{"compound": "clean Si(001)-2×1 at an in-plane strain of +3.0%", "system": "neutral S atom on Si's site, 2.51 nm² surface cell", "method": "RPBE//r2SCAN+rVV10", "remark": "r2SCAN+rVV10 missed its lab check; a bare dimer is flat rather than buckled in some state; includes a rearrangement of the surface; on this stretched face a flat dimer may be lower; the dopant has lost some of that site's bonds; the reference's carrier lies at the surface, so it depends on that one's depth", "energy change on moving the atom from the ninth to the second layer [eV]": -1.27, "third-layer segregation energy between the dimer rows, referenced to the ninth layer, negative if favourable [eV]": -0.21, "segregation energy from the ninth to the fourth atomic layer (under a dimer row), negative if favourable [eV]": -1.88}
{"compound": "Br-passivated Si(001)-(2×1)", "system": "neutral N atom on Si's site, 2.36 nm² surface cell", "method": "r2SCAN+rVV10", "remark": "this method missed its lab check; includes a rearrangement of the surface; the dopant has lost some of that site's bonds", "energy change on moving the atom from the ninth to the second layer [eV]": -0.77}
{"compound": "clean 2×1 Si(001) with all top-layer sites occupied by antimony", "system": "neutral Te atom on Si's site, 2.36 nm² surface cell", "method": "RPBE//r2SCAN+rVV10", "remark": "r2SCAN+rVV10 missed its lab check", "energy change on moving the atom from the ninth to the second layer [eV]": -0.82, "third-layer segregation energy between the dimer rows, referenced to the ninth layer, negative if favourable [eV]": -0.10, "segregation energy from the ninth to the fourth atomic layer (under a dimer row), negative if favourable [eV]": 0.27, "segregation energy to the 6th atomic layer from the 9th (negative = energetically favored) [eV]": -0.05}
{"compound": "clean Ge(001)-2×1", "system": "neutral Te atom on Ge's site, 1.28 nm² cell", "method": "HSE06-D3(BJ)//r2SCAN+rVV10", "remark": "r2SCAN+rVV10 missed its lab check; may include the trapping of the dopant's carrier", "energy change on moving the atom from the ninth to the second layer [eV]": -1.85, "ΔE(9→3) under a dimer row, negative when favorable [eV]": -1.21}